Ag2 Cu1 Ga2 [I4mm]; r2SCAN+rVV10; DOS within ~0.2 eV of EF 0.288 states/eV per atom
Ag1 F3 Na2 [P-3m1]; DFT (PBEsol); c11 73.81 GPa; c12 38.17 GPa; c13 47.64 GPa; c33 97.35 GPa; c44 -0.82 GPa